DFT results

compound, symmetry, functional, computed bandgap [eV]
CuKNa₂O₂, "I4mm, #107", HSE06, 3.3